Calculated properties

WSnSSe3 (Pm); optB88-vdW; density of electronic states g(E) within roughly 0.2 eV on either side of the Fermi level: 0.262 states/eV per atom
GaZnAu6 (P-6m2); SCAN; density of electronic states g(E) within roughly 0.2 eV on either side of the Fermi level: 0.314 states/eV per atom
CsGeBiBr6 (P312); HISS; bulk elastic modulus: 11 GPa
Ni2PtCo7 (P3m1); MVS; net spin moment: 1.48 μ_B/atom